Simulation summary

Within r2SCAN+U, a neutral lanthanum-site vacancy in low-temperature orthorhombic La$_2$NiO$_4$ (La-rich) is found to have a defect formation energy of 9.3 eV.
A neutral cadmium-site vacancy in tetragonal Cd$_4$MgO$_5$ in I$\bar{4}$, No. 82 (Cd-rich) was studied in r²SCAN, where its defect formation energy equals 5.8 eV.
A neutral Sb vacancy in BaCu2Sb2 in I4/mmm (site 4d at 0 0.5 0.25, Sb-rich) was studied in r²SCAN, where its defect formation energy equals 0.8 eV.
Within r²SCAN, a neutral germanium-site vacancy in triclinic GeO$_3$Sr in P$\bar{1}$, No. 2 (site 2i at 0.0 0.5 0.75, Ge-rich) is found to have a defect formation energy of 7.5 eV.